- polar orthorhombic (Pca21) ZrO2 with Ba on 3.12% of the cation sites and compensating vacancies on 1.56% of the O sites, (111) film at -1% biaxial strain, one quasi-random Zr31BaO63 cell, single domain, axis 1 the long one and 3 along the polarization as counted from fluorite: LDA (remark: not checked against measurements) elastic constant C11 399 GPa, elastic constant C22 356 GPa, elastic constant C33 340 GPa, elastic constant C23 118 GPa, elastic constant C13 129 GPa, elastic constant C12 163 GPa
- Te-substituted Pca2₁ HfO2, 3.12% of cation sites, σ = 0, Hf31TeO64 SQS (one configuration), monodomain, direction 1 = longest axis, direction 3 = +P defined from the fluorite structure: r²SCAN+rVV10 (remark: not checked against measurements) elastic constant C11 402 GPa, elastic constant C22 407 GPa, elastic constant C33 397 GPa, elastic constant C23 132 GPa, elastic constant C13 119 GPa, elastic constant C12 158 GPa
- wurtzite-type AlN with indium substituted on 33.3% of the cation sites, fully relaxed, single Al32In16N48 SQS, single domain: PBEsol (remark: not checked against measurements) elastic constant C11 307 GPa, elastic constant C12 124 GPa, elastic constant C13 101 GPa, elastic constant C33 315 GPa, elastic constant C44 82 GPa
- wurtzite AlN with 12.5% Mg on the cation sublattice compensated by V_N on 4.17% of N sites, fully relaxed, single Al42Mg6N46 SQS, single domain: PBEsol (remark: not checked against measurements) elastic constant C11 312 GPa, elastic constant C12 123 GPa, elastic constant C13 101 GPa, elastic constant C33 273 GPa, elastic constant C44 92 GPa
- Hf0.5Zr0.5O2 (polar orthorhombic Pca2₁) doped with Mg on 3.12% of the cation sublattice and charge-balanced by vacancies on 1.56% of O sites, film orientation (111), biaxial strain +1%, alloy model: one Zr16Hf15MgO63 SQS, domain state: single, tensor axes: 1 = long axis, 3 = P direction from the fluorite reference: PBEsol (remark: not checked against measurements) elastic constant C11 324 GPa, elastic constant C22 366 GPa, elastic constant C33 368 GPa, elastic constant C23 119 GPa, elastic constant C13 97 GPa, elastic constant C12 122 GPa
- ZrO2 (polar orthorhombic Pca2₁) doped with Ga on 6.25% of the cation sublattice and charge-balanced by vacancies on 1.56% of O sites, σ = 0, Zr30Ga2O63 SQS (one configuration), monodomain, direction 1 = longest axis, direction 3 = +P defined from the fluorite structure: HSE06 (remark: not checked against measurements) elastic constant C11 297 GPa, elastic constant C22 388 GPa, elastic constant C33 398 GPa, elastic constant C23 131 GPa, elastic constant C13 89 GPa, elastic constant C12 115 GPa
- wurtzite-type ZnO with magnesium substituted on 66.7% of the cation sites, (0001)-oriented film at 0% biaxial strain, single Mg32Zn16O48 special quasirandom structure, monodomain: PBEsol (remark: not checked against measurements) elastic constant C11 193 GPa, elastic constant C12 107 GPa, elastic constant C13 97 GPa, elastic constant C33 157 GPa, elastic constant C44 48 GPa
- Sc-doped wurtzite AlN with Sc on 25% of cation sites, filling adjacent (0001) planes one after another, relaxed lattice, Al36Sc12N48 simulation cell, single ferroelectric domain: HSE06 elastic constant C11 337 GPa, elastic constant C12 123 GPa, elastic constant C13 120 GPa, elastic constant C33 309 GPa, elastic constant C44 70 GPa
- Pca2₁ Hf0.5Zr0.5O2 with 6.25% Y on cation sites and 3.12% F on anion sites, σ = 0, Hf15Zr15Y2O62F2 SQS (one configuration), monodomain, direction 1 = longest axis, direction 3 = +P defined from the fluorite structure: LDA (remark: not checked against measurements) elastic constant C11 402 GPa, elastic constant C22 395 GPa, elastic constant C33 380 GPa, elastic constant C23 136 GPa, elastic constant C13 130 GPa, elastic constant C12 166 GPa
- defective WZ Al0.75Sc0.25N ([V_cation] = 2.08% of cation sites, [V_N] = 2.08% of N sites, mutually compensating), fully relaxed, single Al35Sc12N47 SQS, single domain: LDA elastic constant C11 303 GPa, elastic constant C12 151 GPa, elastic constant C13 123 GPa, elastic constant C33 188 GPa, elastic constant C44 98 GPa
- HfO2 (polar orthorhombic Pca2₁) doped with Ba on 3.12% of the cation sublattice and charge-balanced by vacancies on 1.56% of O sites, film orientation (111), biaxial strain +2%, alloy model: one Hf31BaO63 SQS, domain state: single, tensor axes: 1 = long axis, 3 = P direction from the fluorite reference: r²SCAN+rVV10 (remark: not checked against measurements) elastic constant C11 301 GPa, elastic constant C22 362 GPa, elastic constant C33 367 GPa, elastic constant C23 109 GPa, elastic constant C13 77 GPa, elastic constant C12 104 GPa
- HfO2 (polar orthorhombic Pca2₁) doped with Mg on 3.12% of the cation sublattice and charge-balanced by vacancies on 1.56% of O sites, film orientation (001), biaxial strain -3%, alloy model: one Hf31MgO63 SQS, domain state: single, tensor axes: 1 = long axis, 3 = P direction from the fluorite reference: LDA (remark: not checked against measurements) elastic constant C11 489 GPa, elastic constant C22 411 GPa, elastic constant C33 453 GPa, elastic constant C23 173 GPa, elastic constant C13 166 GPa, elastic constant C12 236 GPa
- wurtzite-type Al0.67Sc0.33N with gadolinium substituted on 8.33% of the cation sites, fully relaxed, single Al28Sc16Gd4N48 SQS, single domain: r²SCAN+rVV10 (remark: not checked against measurements) elastic constant C11 273 GPa, elastic constant C12 146 GPa, elastic constant C13 131 GPa, elastic constant C33 201 GPa, elastic constant C44 92 GPa
- Hf0.5Zr0.5O2 (polar orthorhombic Pca2₁) doped with Y on 6.25% of the cation sublattice and charge-balanced by vacancies on 1.56% of O sites, film orientation (001), biaxial strain +2%, alloy model: one Hf15Zr15Y2O63 SQS, domain state: single, tensor axes: 1 = long axis, 3 = P direction from the fluorite reference: r2SCAN (remark: not checked against measurements) elastic constant C11 213 GPa, elastic constant C22 352 GPa, elastic constant C33 347 GPa, elastic constant C23 106 GPa, elastic constant C13 62 GPa, elastic constant C12 63 GPa
- wurtzite GaN with substitutional Mg (4.17% of cations) and substitutional O (4.17% of anions), fully relaxed, single Ga46Mg2N46O2 SQS, single domain: HSE06 (remark: not checked against measurements) elastic constant C11 355 GPa, elastic constant C12 132 GPa, elastic constant C13 97 GPa, elastic constant C33 382 GPa, elastic constant C44 96 GPa
- HfO2 (polar orthorhombic Pca2₁) doped with Sc on 6.25% of the cation sublattice and charge-balanced by vacancies on 1.56% of O sites, film orientation (111), biaxial strain +2%, alloy model: one Hf30Sc2O63 SQS, domain state: single, tensor axes: 1 = long axis, 3 = P direction from the fluorite reference: r2SCAN (remark: not checked against measurements) elastic constant C11 274 GPa, elastic constant C22 380 GPa, elastic constant C33 385 GPa, elastic constant C23 112 GPa, elastic constant C13 67 GPa, elastic constant C12 97 GPa
- Pca2₁ ZrO2 with 12.5% Ga on cation sites and 6.25% F on anion sites, σ = 0, Zr28Ga4O60F4 SQS (one configuration), monodomain, direction 1 = longest axis, direction 3 = +P defined from the fluorite structure: r2SCAN (remark: not checked against measurements) elastic constant C11 269 GPa, elastic constant C22 353 GPa, elastic constant C33 363 GPa, elastic constant C23 126 GPa, elastic constant C13 77 GPa, elastic constant C12 103 GPa
- polar orthorhombic (Pca21) ZrO2 with Se on 1.56% of the anion sites, no applied stress, Zr32O63Se model cell, single-domain crystal, axis convention: 1 the longest axis, 3 parallel to P on the fluorite-referenced branch: PBEsol (remark: not checked against measurements) elastic constant C11 352 GPa, elastic constant C22 355 GPa, elastic constant C33 344 GPa, elastic constant C23 122 GPa, elastic constant C13 106 GPa, elastic constant C12 146 GPa
- wurtzite AlN alloyed with Zn and Ti at 8.33% and 8.33% of the cation sites, respectively, (0001)-oriented film at +3% biaxial strain, single Al40Zn4Ti4N48 special quasirandom structure, monodomain: PBEsol (remark: not checked against measurements) elastic constant C11 306 GPa, elastic constant C12 106 GPa, elastic constant C13 112 GPa, elastic constant C33 215 GPa, elastic constant C44 111 GPa
- orthorhombic Pca2₁ Hf0.5Zr0.5O2, film orientation (111), biaxial strain -1%, alloy model: one Hf16Zr16O64 SQS, domain state: single, tensor axes: 1 = long axis, 3 = P direction from the fluorite reference: PBEsol (remark: not checked against measurements) elastic constant C11 406 GPa, elastic constant C22 396 GPa, elastic constant C33 379 GPa, elastic constant C23 134 GPa, elastic constant C13 128 GPa, elastic constant C12 166 GPa
- wurtzite GaN alloyed with Mg and Zr at 12.5% and 12.5% of the cation sites, respectively, fully relaxed, single Ga36Mg6Zr6N48 SQS, single domain: LDA (remark: not checked against measurements) elastic constant C11 301 GPa, elastic constant C12 139 GPa, elastic constant C13 116 GPa, elastic constant C33 262 GPa, elastic constant C44 79 GPa
- Ge-substituted Pca2₁ ZrO2, 6.25% of cation sites, σ = 0, Zr30Ge2O64 SQS (one configuration), monodomain, direction 1 = longest axis, direction 3 = +P defined from the fluorite structure: r2SCAN (remark: not checked against measurements) elastic constant C11 281 GPa, elastic constant C22 370 GPa, elastic constant C33 379 GPa, elastic constant C23 130 GPa, elastic constant C13 86 GPa, elastic constant C12 110 GPa
- wurtzite-type ZnO with calcium substituted on 16.7% of the cation sites, fully relaxed, single Zn40Ca8O48 SQS, single domain: HSE06 (remark: not checked against measurements) elastic constant C11 187 GPa, elastic constant C12 111 GPa, elastic constant C13 100 GPa, elastic constant C33 162 GPa, elastic constant C44 40 GPa
- wurtzite AlN alloyed with Zn and Hf at 12.5% and 12.5% of the cation sites, respectively, fully relaxed, single Al36Zn6Hf6N48 SQS, single domain: PBEsol (remark: not checked against measurements) elastic constant C11 321 GPa, elastic constant C12 142 GPa, elastic constant C13 121 GPa, elastic constant C33 250 GPa, elastic constant C44 93 GPa